Relaxed structures from a DFT study of these cases:
- tetrakis(dimethylamido)hafnium adsorbed on a full inhibitor layer of ethanol (bound by EtOH + OH* → C2H5O* + H2O; 5.7 per nm²) on wurtzite CoO(0001) with 5.7 bridging OH per nm² (a model of cobalt's native oxide)
- the reaction [C2H5O]* + Hf(NMe2)4 → NMe2* + [C2H5O]Hf(NMe2)3 (Hf(NMe2)4 = tetrakis(dimethylamido)hafnium) at a full inhibitor layer of ethanol (bound by EtOH + OH* → C2H5O* + H2O; 5.7 per nm²) on wurtzite CoO(0001) with 5.7 bridging OH per nm² (a model of cobalt's native oxide)
- tetrakis(dimethylamido)hafnium adsorbed on a full inhibitor layer of ethanol (bound by EtOH + OH* → C2H5O* + H2O; 5.7 per nm²), less one molecule per cell, on wurtzite CoO(0001) with 5.7 bridging OH per nm² (a model of cobalt's native oxide)
- the reaction [C2H5O]* + Hf(NMe2)4 → NMe2* + [C2H5O]Hf(NMe2)3 (Hf(NMe2)4 = tetrakis(dimethylamido)hafnium) at a full inhibitor layer of ethanol (bound by EtOH + OH* → C2H5O* + H2O; 5.7 per nm²), less one molecule per cell, on wurtzite CoO(0001) with 5.7 bridging OH per nm² (a model of cobalt's native oxide)
- the reaction O-H* + Hf(NMe2)4 → O-Hf(NMe2)3* + HNMe2 (Hf(NMe2)4 = tetrakis(dimethylamido)hafnium) at a full inhibitor layer of ethanol (bound by EtOH + OH* → C2H5O* + H2O; 5.7 per nm²), less one molecule per cell, on wurtzite CoO(0001) with 5.7 bridging OH per nm² (a model of cobalt's native oxide)

They can include metastable forms and reference structures, such as a clean host or a free molecule. Learned potentials proposed many of the starting structures, and made any amorphous part.

A slab (C24Co48H72HfN4O56), relaxed in r2SCAN+rVV10 with the first 40 atoms held:
205
Lattice="12.7368 0 0 -6.3684 11.0304 0 0 0 30" pbc="T T F"
H 1.754 0.906 6
H 8.122 0.905 6.001
H 0.161 3.662 6
H 6.529 3.664 6.001
H -1.429 6.42 6.001
H 4.937 6.42 6
H -3.023 9.176 6.001
H 3.343 9.177 6.001
O 1.616 0.841 6.953
O 7.983 0.842 6.953
O 4.662 0.851 7.036
O 11.029 0.853 7.035
O 0.023 3.599 6.952
O 3.07 3.609 7.035
O 6.391 3.6 6.953
O 9.437 3.61 7.036
O -1.568 6.356 6.953
O 1.477 6.366 7.035
O 4.799 6.357 6.953
O 7.845 6.368 7.035
O -3.161 9.113 6.953
O -0.115 9.124 7.035
O 3.206 9.114 6.953
O 6.253 9.125 7.036
Co -0.131 1.685 7.573
Co 6.237 1.686 7.574
Co -1.722 4.443 7.574
Co 4.645 4.444 7.575
Co -3.314 7.199 7.574
Co 3.053 7.201 7.575
Co -4.906 9.958 7.574
Co 1.461 9.959 7.574
Co 3.227 1.888 7.74
Co 9.595 1.89 7.74
Co 1.635 4.645 7.739
Co 8.002 4.647 7.74
Co 0.044 7.403 7.741
Co 6.411 7.405 7.74
Co -1.549 10.16 7.74
Co 4.818 10.162 7.739
O 6.29 1.806 9.518
O -0.087 1.892 9.522
O -1.63 4.571 9.536
O 4.796 4.617 9.496
O 3.101 7.314 9.531
O -3.189 7.363 9.501
O 1.508 10.125 9.544
O -4.865 10.158 9.527
O 3.127 1.797 9.683
O 9.527 1.873 9.691
O 1.596 4.608 9.699
O 7.982 4.628 9.694
O 0.033 7.361 9.721
O 6.36 7.396 9.684
O -1.551 10.076 9.692
O 4.745 10.077 9.674
Co 6.354 3.659 10.122
Co -3.251 9.219 10.092
Co 3.098 9.163 10.14
Co 7.908 0.93 10.185
Co 1.453 0.952 10.234
Co 3.224 3.677 10.234
Co -1.612 6.414 10.185
Co 4.728 6.453 10.155
Co 4.715 0.881 10.311
Co 11.122 0.91 10.289
Co -0.047 3.702 10.273
Co 7.975 6.501 10.306
Co 9.566 3.708 10.413
Co 6.349 9.226 10.395
Co 1.586 6.428 10.464
Co 0.003 9.179 10.469
O -3.288 9.204 12.001
O 6.47 3.521 12.073
O -1.681 6.341 12.094
O 4.741 6.381 12.078
O 3.05 9.101 12.069
O 11.099 0.764 12.213
O 7.959 1.032 12.159
O 1.382 1.051 12.188
O 3.443 3.633 12.151
O 0.082 3.722 12.212
O 4.637 0.803 12.334
O 7.925 6.567 12.265
O 9.501 3.725 12.384
O 6.346 9.214 12.362
Co 6.24 1.697 12.451
O 1.58 6.349 12.471
O 0.005 9.182 12.462
Co 4.987 4.61 12.724
Co -3.154 7.422 12.706
Co -4.778 10.225 12.693
Co 1.621 10.196 12.747
Co 7.895 4.687 12.75
Co 3.207 7.329 12.797
Co -0.213 1.921 12.872
Co 1.794 4.403 12.87
Co 3.022 1.81 12.985
Co 9.588 1.802 13.043
Co -1.521 4.62 13.05
Co 6.248 7.343 13.022
Co 4.592 10.001 12.993
Co -0.177 7.234 13.123
Co -1.803 10.008 13.087
O 6.373 5.377 14.051
O 4.594 8.145 14.116
O -1.932 8.231 14.09
O 2.977 10.949 14.146
O 11.134 2.648 14.176
O -3.528 10.876 14.163
O 2.247 3.029 14.375
O -0.567 5.747 14.418
H 4.934 3.029 14.837
H 6.83 0.451 14.957
H 1.401 5.599 14.996
H 6.648 10.343 14.977
H 7.844 1.847 15.335
H 0.415 4.183 15.324
C 0.4 5.277 15.33
H 8.787 5.316 15.319
C 6.631 5.179 15.431
H -5.032 8.993 15.4
H 4.233 1.553 15.51
C -2.029 8.196 15.5
C 4.567 8.203 15.533
C -4.067 10.934 15.472
C 2.496 10.967 15.478
C 7.629 0.809 15.615
C 4.298 2.635 15.638
C 10.949 2.767 15.579
C 2.923 3.281 15.586
H 7.975 6.862 15.584
C -5.274 10.033 15.642
H 1.995 0.931 15.694
H 6.653 4.103 15.651
H 3.036 4.364 15.74
H 2.468 7.741 15.684
H 9.913 2.5 15.838
C 7.95 5.799 15.841
H -1.883 7.164 15.835
H -3.033 8.506 15.811
H 0.005 8.858 15.78
H 2.249 9.946 15.8
H -1.195 10.155 15.844
H -1.662 3.816 15.875
H 3.534 6.341 15.852
H 5.517 7.826 15.936
H 4.483 9.249 15.858
H 5.809 5.608 16.021
H 11.75 0.838 16.096
H 0.201 2.146 16.093
C 3.42 7.399 16.103
C -1.001 9.115 16.127
H 9.647 0.302 16.156
H -3.301 10.66 16.211
C -0.829 1.888 16.351
H 2.323 2.917 16.439
H 7.252 0.802 16.641
H 4.793 2.844 16.591
H -5.649 10.072 16.669
C 0.197 5.771 16.753
H 0.282 6.856 16.818
H 8.108 5.696 16.919
H -0.787 5.481 17.132
H 3.371 7.492 17.191
H -1.02 9.05 17.219
H 8.149 3.226 17.285
H -0.964 2.006 17.43
H 0.957 5.33 17.405
H -4.492 8.209 17.733
H 5.073 5.256 18.1
H 5.787 8.56 18.097
H 10.042 4.562 18.2
H 6.686 3.029 18.266
C 7.775 3.118 18.314
H 4.058 3.905 18.625
H 8.172 2.163 18.697
C -4.417 7.993 18.808
C 4.397 4.917 18.897
H 3.515 5.576 18.871
H -3.585 7.293 18.937
N 8.17 4.233 19.141
C 9.611 4.358 19.194
C 5.975 8.348 19.161
N 7.09 7.441 19.339
H -4.144 8.932 19.314
H 10.085 3.438 19.57
H 5.061 7.923 19.583
H 6.156 9.316 19.654
H -2.824 5.173 19.861
Hf 6.987 5.571 20.143
N 5.06 4.943 20.185
H 3.839 3.481 21.102
C 4.193 4.511 21.257
H 3.301 5.15 21.338
N 7.684 5.695 22.046
H 7.883 3.601 22.087
H 4.721 4.549 22.211
H 7.657 7.771 22.322
C 8.068 4.472 22.724
C 7.955 6.865 22.852
H 9.137 4.467 22.986
H -3.712 6.952 23.098
H 7.503 4.33 23.657
H 7.407 6.832 23.806

A slab (C24Co48H72HfN4O56), relaxed in r2SCAN+rVV10 with the first 40 atoms held:
205
Lattice="12.7368 0 0 -6.3684 11.0304 0 0 0 30" pbc="T T F"
H 1.754 0.906 6
H 8.122 0.905 6.001
H 0.161 3.662 6
H 6.529 3.664 6.001
H -1.429 6.42 6.001
H 4.937 6.42 6
H -3.023 9.176 6.001
H 3.343 9.177 6.001
O 1.616 0.841 6.953
O 7.983 0.842 6.953
O 4.662 0.851 7.036
O 11.029 0.853 7.035
O 0.023 3.599 6.952
O 3.07 3.609 7.035
O 6.391 3.6 6.953
O 9.437 3.61 7.036
O -1.568 6.356 6.953
O 1.477 6.366 7.035
O 4.799 6.357 6.953
O 7.845 6.368 7.035
O -3.161 9.113 6.953
O -0.115 9.124 7.035
O 3.206 9.114 6.953
O 6.253 9.125 7.036
Co -0.131 1.685 7.573
Co 6.237 1.686 7.574
Co -1.722 4.443 7.574
Co 4.645 4.444 7.575
Co -3.314 7.199 7.574
Co 3.053 7.201 7.575
Co -4.906 9.958 7.574
Co 1.461 9.959 7.574
Co 3.227 1.888 7.74
Co 9.595 1.89 7.74
Co 1.635 4.645 7.739
Co 8.002 4.647 7.74
Co 0.044 7.403 7.741
Co 6.411 7.405 7.74
Co -1.549 10.16 7.74
Co 4.818 10.162 7.739
O 6.289 1.807 9.518
O -0.085 1.891 9.521
O -1.63 4.569 9.535
O 4.796 4.615 9.499
O 3.105 7.311 9.532
O -3.191 7.363 9.501
O 1.512 10.125 9.541
O -4.867 10.158 9.528
O 3.127 1.797 9.684
O 9.528 1.872 9.691
O 1.598 4.605 9.699
O 7.98 4.628 9.695
O 0.034 7.358 9.719
O 6.358 7.394 9.686
O -1.553 10.077 9.691
O 4.746 10.076 9.674
Co 6.353 3.657 10.13
Co -3.253 9.219 10.092
Co 3.1 9.16 10.142
Co 7.907 0.93 10.181
Co 1.454 0.951 10.237
Co 3.225 3.675 10.241
Co -1.613 6.413 10.181
Co 4.729 6.448 10.165
Co 4.716 0.883 10.311
Co 11.123 0.909 10.287
Co -0.046 3.701 10.27
Co 7.973 6.501 10.307
Co 9.565 3.708 10.411
Co 6.348 9.225 10.398
Co 1.588 6.426 10.461
Co 0.005 9.179 10.459
O -3.297 9.206 12
O 6.471 3.515 12.082
O -1.683 6.336 12.088
O 4.747 6.375 12.09
O 3.052 9.097 12.07
O 11.101 0.763 12.21
O 7.957 1.031 12.154
O 1.385 1.051 12.19
O 3.445 3.632 12.158
O 0.082 3.721 12.209
O 4.632 0.806 12.335
O 7.923 6.566 12.267
O 9.501 3.725 12.381
O 0.009 9.182 12.447
O 6.344 9.213 12.367
Co 6.24 1.688 12.459
O 1.583 6.347 12.466
Co 4.993 4.604 12.737
Co -3.153 7.422 12.696
Co -4.785 10.227 12.702
Co 1.619 10.194 12.742
Co 7.895 4.687 12.751
Co 3.21 7.327 12.803
Co -0.212 1.923 12.872
Co 1.791 4.403 12.868
Co 3.021 1.812 12.995
Co 9.589 1.802 13.035
Co -1.52 4.618 13.048
Co 6.249 7.343 13.035
Co 4.593 10.001 12.994
Co -0.173 7.234 13.112
Co -1.801 10.008 13.071
O 6.383 5.372 14.073
O 4.592 8.147 14.125
O -1.907 8.23 14.064
O 2.972 10.945 14.128
O 11.128 2.642 14.175
O -3.533 10.866 14.171
O 2.233 3.028 14.373
O -0.564 5.751 14.412
H 4.91 3.035 14.898
H 6.872 0.577 15.03
H 1.4 5.642 15.006
H 6.67 10.248 15.064
H 7.969 1.932 15.31
H 0.441 4.205 15.322
C 0.403 5.298 15.331
H 8.813 5.292 15.276
C 6.661 5.141 15.446
H -4.945 8.93 15.399
C -1.987 8.22 15.475
C 4.589 8.215 15.544
C -4.048 10.899 15.49
C 2.538 11.013 15.471
C 7.719 0.915 15.636
H 4.201 1.569 15.586
C 11.003 2.761 15.585
C 2.882 3.292 15.597
H 6.685 4.061 15.639
H 8.009 6.821 15.646
H 1.985 0.885 15.723
C 4.257 2.654 15.692
H 2.989 4.377 15.74
H 0.056 8.871 15.727
C -5.216 9.95 15.687
C 7.991 5.746 15.845
H -1.847 7.194 15.827
H 2.494 7.756 15.768
H -2.983 8.546 15.784
H 2.265 10.011 15.832
H -1.134 10.18 15.777
H 9.983 2.491 15.891
H -1.598 3.81 15.872
H 3.563 6.352 15.868
H 5.551 7.85 15.932
H 4.503 9.262 15.863
H 0.278 2.145 15.982
H 9.73 0.333 16.106
H 11.834 0.835 16.084
H 5.85 5.556 16.063
C 3.461 7.405 16.143
C -0.946 9.143 16.076
H -3.255 10.654 16.212
C -0.733 1.89 16.31
H 2.264 2.936 16.438
H 7.395 0.961 16.68
H 4.726 2.887 16.653
H -5.55 9.934 16.731
C 0.179 5.782 16.755
H 0.248 6.868 16.828
H 8.192 5.591 16.909
H -0.803 5.475 17.126
H 3.452 7.477 17.235
H -0.956 9.099 17.169
H -0.794 2.023 17.394
H 0.941 5.349 17.41
H -3.919 8.154 17.637
H 4.066 10.655 17.95
H 1.439 0.865 18.164
H 3.121 1.329 18.45
H 6.634 7.19 18.475
H 4.847 9.169 18.5
H -3.167 9.456 18.575
C -3.721 8.518 18.655
H 1.804 2.457 18.838
C 4.347 10.079 18.843
C 2.101 1.396 18.86
H -3.067 7.776 19.14
H 10.677 1.678 19.276
H 3.412 9.784 19.345
N -4.946 8.717 19.392
C 6.995 7.509 19.467
N 5.213 10.841 19.714
H 7.562 6.67 19.897
C 10.969 1.053 20.134
H 6.112 7.66 20.102
N 2.012 0.832 20.193
Hf -5.672 10.328 20.397
H 10.061 0.882 20.733
H 11.663 1.641 20.746
H 3.904 1.507 20.845
C 2.844 1.532 21.141
H 2.561 2.592 21.229
H 2.758 1.078 22.13
H -3.954 8.883 22.303
N 6.936 9.885 22.378
H 5.075 10.76 22.79
C -4.756 9.108 23.013
C 5.855 10.181 23.29
H 7.603 8.149 23.4
H 5.388 9.264 23.681
H -4.308 9.648 23.86
H 6.203 10.76 24.158

A slab (C24Co48H72HfN4O56), relaxed in r2SCAN+rVV10 with the first 40 atoms held:
205
Lattice="12.7368 0 0 -6.3684 11.0304 0 0 0 30" pbc="T T F"
H 1.754 0.906 6
H 8.122 0.905 6.001
H 0.161 3.662 6
H 6.529 3.664 6.001
H -1.429 6.42 6.001
H 4.937 6.42 6
H -3.023 9.176 6.001
H 3.343 9.177 6.001
O 1.616 0.841 6.953
O 7.983 0.842 6.953
O 4.662 0.851 7.036
O 11.029 0.853 7.035
O 0.023 3.599 6.952
O 3.07 3.609 7.035
O 6.391 3.6 6.953
O 9.437 3.61 7.036
O -1.568 6.356 6.953
O 1.477 6.366 7.035
O 4.799 6.357 6.953
O 7.845 6.368 7.035
O -3.161 9.113 6.953
O -0.115 9.124 7.035
O 3.206 9.114 6.953
O 6.253 9.125 7.036
Co -0.131 1.685 7.573
Co 6.237 1.686 7.574
Co -1.722 4.443 7.574
Co 4.645 4.444 7.575
Co -3.314 7.199 7.574
Co 3.053 7.201 7.575
Co -4.906 9.958 7.574
Co 1.461 9.959 7.574
Co 3.227 1.888 7.74
Co 9.595 1.89 7.74
Co 1.635 4.645 7.739
Co 8.002 4.647 7.74
Co 0.044 7.403 7.741
Co 6.411 7.405 7.74
Co -1.549 10.16 7.74
Co 4.818 10.162 7.739
O 6.294 1.802 9.52
O -0.083 1.887 9.523
O -1.628 4.568 9.535
O 4.797 4.608 9.498
O 3.104 7.307 9.531
O -3.186 7.359 9.5
O 1.51 10.12 9.543
O -4.862 10.154 9.528
O 3.134 1.794 9.685
O 9.529 1.868 9.691
O 1.599 4.603 9.7
O 7.982 4.624 9.694
O 0.035 7.358 9.721
O 6.359 7.393 9.684
O -1.55 10.075 9.691
O 4.748 10.075 9.673
Co 6.356 3.655 10.127
Co -3.248 9.215 10.094
Co 3.101 9.158 10.136
Co 1.459 0.949 10.235
Co 7.91 0.924 10.184
Co 3.225 3.671 10.242
Co -1.609 6.41 10.185
Co 4.73 6.444 10.156
Co 4.721 0.878 10.317
Co 11.124 0.906 10.29
Co -0.044 3.699 10.273
Co 7.976 6.498 10.299
Co 9.568 3.703 10.41
Co 6.35 9.223 10.395
Co 1.587 6.422 10.463
Co 0.004 9.176 10.469
O -3.285 9.201 12.002
O 6.469 3.513 12.079
O -1.682 6.333 12.094
O 4.743 6.37 12.078
O 3.059 9.093 12.063
O 11.103 0.76 12.214
O 1.385 1.048 12.186
O 7.963 1.019 12.158
O 3.438 3.625 12.16
O 0.082 3.717 12.212
O 4.642 0.799 12.341
O 7.929 6.561 12.257
O 9.498 3.721 12.379
O 6.352 9.21 12.362
Co 6.247 1.688 12.454
O 1.582 6.348 12.47
O 0.008 9.176 12.462
Co 4.986 4.599 12.731
Co 7.893 4.684 12.744
Co -3.152 7.417 12.706
Co -4.775 10.223 12.691
Co 1.63 10.183 12.745
Co 3.212 7.323 12.794
Co -0.209 1.919 12.874
Co 1.789 4.403 12.873
Co 3.022 1.806 12.999
Co 9.587 1.798 13.035
Co 6.252 7.338 13.013
Co 4.596 9.998 13
Co -1.523 4.614 13.054
Co -0.177 7.232 13.118
Co -1.802 10.004 13.094
O 6.371 5.375 14.053
O 4.597 8.149 14.111
O -1.942 8.229 14.094
O 2.985 10.937 14.144
O 11.129 2.651 14.171
O -3.527 10.882 14.163
O 2.227 3.024 14.381
O -0.571 5.75 14.418
H 6.83 0.42 14.939
H 4.9 3.087 14.866
H 1.398 5.602 14.993
H 6.649 10.349 14.987
H 7.838 1.822 15.316
H 0.41 4.188 15.328
C 0.397 5.281 15.33
H 8.786 5.358 15.32
C 6.633 5.169 15.431
H -5.031 8.992 15.387
H 4.241 1.58 15.516
C -2.033 8.19 15.503
C 4.592 8.181 15.529
C -4.063 10.93 15.474
C 2.496 10.949 15.472
C 7.625 0.785 15.6
C 10.945 2.771 15.573
C 2.88 3.267 15.606
H 6.675 4.093 15.642
H 7.937 6.88 15.609
C -5.27 10.029 15.643
H 1.998 0.926 15.703
C 4.273 2.662 15.659
H 2.502 7.691 15.727
H 9.908 2.509 15.832
H 2.956 4.348 15.788
C 7.939 5.813 15.848
H 3.589 6.299 15.796
H -1.885 7.159 15.836
H -3.036 8.499 15.819
H 0.001 8.853 15.777
H 2.253 9.925 15.79
H -1.662 3.821 15.868
H 5.556 7.814 15.91
H 4.497 9.219 15.877
H -1.2 10.149 15.85
H 5.803 5.577 16.027
H 11.733 0.84 16.1
H 0.194 2.138 16.081
C 3.471 7.343 16.1
C -1.004 9.109 16.128
H 9.641 0.287 16.156
H -3.295 10.653 16.21
C -0.836 1.891 16.346
H 2.283 2.864 16.444
H 7.24 0.781 16.624
H 4.758 2.873 16.617
H -5.638 10.057 16.673
C 0.198 5.779 16.752
H 0.286 6.865 16.815
H 8.099 5.699 16.925
H -0.785 5.493 17.134
H 3.456 7.385 17.193
H -1.018 9.04 17.22
H 8.123 3.172 17.276
H -0.964 2.02 17.425
H 0.957 5.337 17.404
H -4.406 8.205 17.75
H 10.057 4.56 18.012
H 5.86 8.506 18.094
H 5.232 5.113 18.208
C 7.856 3.055 18.337
H 6.772 2.926 18.397
H 8.324 2.118 18.681
H 4.205 3.805 18.815
C -4.346 7.996 18.828
C 9.723 4.36 19.042
C 4.558 4.825 19.029
H 3.686 5.495 18.973
H -3.488 7.333 18.98
N 8.287 4.187 19.121
C 6.034 8.271 19.155
N 7.174 7.398 19.336
H -4.12 8.948 19.334
H 10.259 3.463 19.389
H 5.126 7.806 19.548
H -2.682 5.195 19.669
H 6.172 9.231 19.677
Hf 7.155 5.533 20.164
N 5.233 4.914 20.308
H 3.996 3.534 21.323
C 4.373 4.563 21.413
H 3.495 5.224 21.469
H 8.657 3.71 22.031
N 7.975 5.698 22.018
H 7.51 7.722 22.311
H 4.917 4.643 22.355
C 8.674 4.603 22.662
C 8.022 6.903 22.82
H 9.727 4.854 22.859
H -3.679 7.222 23.015
H 8.217 4.341 23.628
H 7.54 6.756 23.798

A slab (C16Co48H48O56), relaxed in r2SCAN+rVV10 with the first 40 atoms held:
168
Lattice="12.7368 0 0 -6.3684 11.0304 0 0 0 25" pbc="T T F"
H 1.754 0.906 6.001
H 8.122 0.905 6.001
H 0.161 3.662 6
H 6.529 3.664 6.001
H -1.429 6.42 6.001
H 4.937 6.42 6.001
H -3.023 9.176 6.001
H 3.343 9.177 6.001
O 1.616 0.841 6.953
O 7.983 0.842 6.953
O 4.662 0.851 7.036
O 11.029 0.853 7.035
O 0.023 3.599 6.952
O 3.07 3.609 7.035
O 6.391 3.6 6.953
O 9.437 3.61 7.036
O -1.568 6.356 6.953
O 1.477 6.366 7.035
O 4.799 6.357 6.953
O 7.845 6.368 7.035
O -3.161 9.113 6.953
O -0.115 9.124 7.035
O 3.206 9.114 6.953
O 6.253 9.125 7.036
Co -0.131 1.685 7.573
Co 6.237 1.686 7.574
Co -1.722 4.443 7.574
Co 4.645 4.444 7.574
Co -3.314 7.199 7.574
Co 3.053 7.201 7.574
Co -4.906 9.958 7.574
Co 1.461 9.959 7.574
Co 3.227 1.888 7.74
Co 9.595 1.89 7.74
Co 1.635 4.645 7.739
Co 8.002 4.647 7.74
Co 0.044 7.403 7.741
Co 6.411 7.405 7.739
Co -1.549 10.16 7.74
Co 4.818 10.162 7.739
O 6.298 1.808 9.515
O -0.088 1.891 9.521
O -1.625 4.567 9.537
O 4.798 4.612 9.498
O 3.1 7.306 9.532
O -3.184 7.362 9.501
O 1.511 10.122 9.543
O -4.865 10.153 9.528
O 3.129 1.798 9.684
O 9.525 1.869 9.691
O 1.596 4.603 9.7
O 7.986 4.628 9.693
O 0.036 7.356 9.722
O 6.365 7.396 9.684
O -1.552 10.077 9.691
O 4.748 10.069 9.674
Co 6.36 3.659 10.123
Co 4.733 6.451 10.149
Co -3.25 9.217 10.096
Co 3.1 9.157 10.14
Co 1.454 0.949 10.226
Co 7.908 0.924 10.189
Co 3.223 3.677 10.241
Co -1.61 6.41 10.188
Co 4.724 0.885 10.303
Co 11.12 0.903 10.282
Co -0.043 3.699 10.281
Co 7.979 6.5 10.306
Co 9.569 3.705 10.412
Co 6.35 9.224 10.405
Co 1.586 6.419 10.471
Co 0.004 9.176 10.463
O -3.296 9.203 12.004
O 6.483 3.5 12.074
O -1.686 6.332 12.096
O 4.753 6.385 12.071
O 3.051 9.089 12.067
O 11.082 0.749 12.205
O 1.361 1.042 12.178
O 7.957 1.016 12.163
O 3.44 3.639 12.159
O 0.087 3.712 12.222
O 4.632 0.814 12.319
O 7.927 6.558 12.265
O 9.501 3.718 12.381
O 6.351 9.214 12.375
Co 6.241 1.679 12.459
O 1.583 6.335 12.48
O 0.006 9.174 12.455
Co 5.005 4.605 12.691
Co -3.156 7.419 12.711
Co -4.779 10.228 12.708
Co 1.623 10.181 12.75
Co 7.896 4.68 12.752
Co 3.213 7.318 12.794
Co -0.234 1.911 12.856
Co 1.79 4.397 12.916
Co 2.994 1.821 12.961
Co 9.58 1.794 13.037
Co 6.256 7.341 13.027
Co 4.59 9.994 13.005
Co -1.52 4.61 13.053
Co -0.177 7.23 13.117
Co -1.801 10.018 13.074
O 6.369 5.366 14.053
O 4.597 8.146 14.113
O -1.938 8.246 14.079
O -3.494 10.929 14.136
O 2.98 10.933 14.144
O 11.127 2.633 14.17
O 2.276 3.047 14.425
O -0.572 5.748 14.413
H 3.998 4.122 14.896
H 6.886 0.572 15.031
H 6.759 10.33 15.107
H 1.346 5.677 15.16
H 4.065 2.4 15.253
C 3.39 3.277 15.271
H 7.996 1.902 15.372
H 0.414 4.209 15.366
C 6.545 5.057 15.424
H 8.708 5.105 15.383
C 0.337 5.3 15.396
C -1.985 8.22 15.491
C 4.59 8.155 15.532
H -4.857 9.018 15.473
C -3.954 10.993 15.477
C 2.535 10.965 15.487
C 10.991 2.736 15.581
H 6.486 3.966 15.564
C 7.727 0.88 15.662
H 2.091 0.986 15.693
H 3.56 6.28 15.734
H 2.496 7.691 15.73
H 0.09 8.771 15.705
C -5.118 10.05 15.726
H 7.955 6.652 15.786
H -1.875 7.186 15.824
H -2.959 8.579 15.84
H 2.238 9.957 15.808
H -1.035 10.134 15.766
H 9.977 2.437 15.876
H -1.639 3.784 15.876
C 7.879 5.57 15.931
H 5.552 7.777 15.909
H 4.499 9.188 15.895
H 0.278 2.15 15.987
H 5.727 5.495 16.012
H 9.724 0.248 16.145
H 11.845 0.825 16.077
C 3.461 7.312 16.081
C -0.891 9.093 16.07
H -3.131 10.76 16.166
C -0.732 1.881 16.306
H 7.385 0.898 16.701
C 3.006 3.548 16.715
H 2.433 4.468 16.804
C -0.028 5.743 16.807
H -5.436 10.081 16.773
H 0.081 6.819 16.934
H 8.01 5.353 16.994
H -1.061 5.474 17.042
H 2.408 2.728 17.117
H 3.453 7.309 17.175
H -0.884 9.057 17.163
H 3.908 3.649 17.326
H -0.806 2.015 17.39
H 0.617 5.25 17.538

A slab (C16Co48H48O56), relaxed in r2SCAN+rVV10 with the first 40 atoms held:
168
Lattice="12.7368 0 0 -6.3684 11.0304 0 0 0 25" pbc="T T F"
H 1.754 0.906 6.001
H 8.122 0.905 6.001
H 0.161 3.662 6
H 6.529 3.664 6.001
H -1.429 6.42 6.001
H 4.937 6.42 6.001
H -3.023 9.176 6.001
H 3.343 9.177 6.001
O 1.616 0.841 6.953
O 7.983 0.842 6.953
O 4.662 0.851 7.036
O 11.029 0.853 7.035
O 0.023 3.599 6.952
O 3.07 3.609 7.035
O 6.391 3.6 6.953
O 9.437 3.61 7.036
O -1.568 6.356 6.953
O 1.477 6.366 7.035
O 4.799 6.357 6.953
O 7.845 6.368 7.035
O -3.161 9.113 6.953
O -0.115 9.124 7.035
O 3.206 9.114 6.953
O 6.253 9.125 7.036
Co -0.131 1.685 7.573
Co 6.237 1.686 7.574
Co -1.722 4.443 7.574
Co 4.645 4.444 7.574
Co -3.314 7.199 7.574
Co 3.053 7.201 7.574
Co -4.906 9.958 7.574
Co 1.461 9.959 7.574
Co 3.227 1.888 7.74
Co 9.595 1.89 7.74
Co 1.635 4.645 7.739
Co 8.002 4.647 7.74
Co 0.044 7.403 7.741
Co 6.411 7.405 7.739
Co -1.549 10.16 7.74
Co 4.818 10.162 7.739
O 6.293 1.807 9.518
O -0.084 1.891 9.521
O -1.628 4.57 9.535
O 4.796 4.612 9.499
O 3.106 7.31 9.532
O -3.187 7.362 9.5
O 1.51 10.123 9.543
O -4.864 10.157 9.527
O 3.132 1.797 9.684
O 9.527 1.869 9.691
O 1.6 4.604 9.7
O 7.981 4.627 9.694
O 0.035 7.358 9.721
O 6.359 7.395 9.685
O -1.551 10.077 9.692
O 4.745 10.076 9.673
Co 6.355 3.658 10.129
Co -3.25 9.217 10.094
Co 3.1 9.16 10.14
Co 7.907 0.927 10.184
Co 1.458 0.951 10.233
Co 3.226 3.673 10.245
Co -1.611 6.412 10.184
Co 4.732 6.446 10.16
Co 4.721 0.882 10.313
Co 11.124 0.908 10.289
Co -0.044 3.7 10.271
Co 7.975 6.501 10.303
Co 9.567 3.706 10.409
Co 6.348 9.226 10.396
Co 1.589 6.423 10.462
Co 0.004 9.177 10.466
O -3.29 9.199 12.001
O 6.471 3.502 12.081
O -1.687 6.336 12.093
O 4.752 6.365 12.084
O 3.057 9.093 12.068
O 11.102 0.761 12.213
O 7.969 1.015 12.158
O 1.385 1.051 12.184
O 3.443 3.628 12.164
O 0.083 3.723 12.21
O 4.64 0.802 12.335
O 7.925 6.561 12.261
O 9.498 3.721 12.377
O 6.35 9.214 12.363
Co 6.253 1.673 12.457
O 1.586 6.348 12.469
O 0.007 9.176 12.459
Co 4.995 4.594 12.738
Co 7.892 4.683 12.742
Co -3.155 7.418 12.713
Co -4.778 10.226 12.69
Co 3.219 7.322 12.792
Co 1.627 10.182 12.751
Co -0.209 1.925 12.871
Co 1.791 4.406 12.873
Co 3.021 1.807 12.999
Co 9.589 1.799 13.033
Co 6.252 7.34 13.019
Co 4.596 10.001 13.001
Co -1.523 4.616 13.051
Co -0.177 7.234 13.109
Co -1.803 10.007 13.085
O 6.385 5.364 14.066
O -1.942 8.238 14.092
O 4.605 8.15 14.113
O 2.985 10.939 14.143
O 11.131 2.655 14.169
O -3.521 10.888 14.154
O 2.219 3.023 14.377
O -0.568 5.755 14.41
H 4.885 3.099 14.9
H 6.879 0.559 15.02
H 1.397 5.625 14.998
H 6.695 10.238 15.061
H 0.423 4.196 15.308
C 0.398 5.289 15.325
H 8.806 5.362 15.292
H 7.977 1.902 15.353
C 6.658 5.133 15.438
H -4.902 8.923 15.35
H 4.227 1.592 15.547
C -1.97 8.201 15.505
C 4.59 8.175 15.533
C -4.024 10.896 15.478
C 2.532 10.974 15.484
C 10.999 2.75 15.58
C 2.855 3.27 15.611
H 6.717 4.052 15.625
H 1.998 0.874 15.729
C 7.716 0.879 15.65
C 4.25 2.674 15.686
H 7.942 6.857 15.665
H 2.496 7.699 15.712
H 0.08 8.846 15.684
C -5.181 9.933 15.666
H 2.923 4.351 15.791
H 3.573 6.298 15.76
H -1.808 7.17 15.829
H 2.242 9.965 15.808
H -1.103 10.155 15.794
H 9.977 2.472 15.875
H -1.605 3.793 15.887
C 7.963 5.782 15.855
H 5.549 7.801 15.919
H -2.954 8.513 15.87
H 4.495 9.211 15.884
H 11.822 0.814 16.04
H 0.271 2.121 15.973
H 5.829 5.516 16.05
H 9.716 0.266 16.145
C 3.459 7.336 16.084
C -0.906 9.116 16.076
H -3.223 10.649 16.187
C -0.741 1.863 16.292
H 2.249 2.866 16.441
H 7.37 0.902 16.687
H 4.717 2.893 16.651
H -5.5 9.896 16.712
C 0.185 5.764 16.753
H 0.27 6.848 16.835
H 8.156 5.624 16.92
H -0.799 5.467 17.124
H 3.436 7.357 17.177
H -0.873 9.061 17.167
H -0.81 1.976 17.378
H 0.943 5.315 17.402
